Simulation summary

According to DFT-r2SCAN, chlorine at the oxygen position (Cl_O) (2-fold site) in strontium vanadium oxide SrV3O7 [Pmmn] (7.14% Cl) (remark: doubtful: two programs disagree under PBEsol) has a total spin magnetic moment of the cell of 7 Bohr magnetons and a maximum local spin moment of 1.591 Bohr magnetons.